* gaseous PdF(hfac)⁺, doublet, cation of: fluoro(hexafluoroacetylacetonato)palladium: ωB97X-D3(BJ) Hirshfeld charge on the Pd atom 0.86 e, Hirshfeld charge on the lone F on the central Pd -0.31 e, Hirshfeld charge on the hexafluoroacetylacetonato ligand 0.45 e, Hirshfeld spin population on the Pd atom 0.04, Hirshfeld spin population on the lone F on the central Pd 0.00, Hirshfeld spin population on the hexafluoroacetylacetonato ligand 0.96